r2SCAN (VASP) predicts that Ca on Au's site at the coherent twin boundary on (111) in Au (Fm-3m) (remark: this method missed its lab check; no larger than its uncertainty) has a Δγ per 1% of sites (dilute random solution estimate) of -0.3 mJ/m². r2SCAN (VASP) gives substitutional Zr solute on the Ag site at a coherent (111) twin boundary in Ag (No. 225) (remark: this method missed its lab check) a Δγ per 1% of sites (dilute random solution estimate) of 0.5 mJ/m².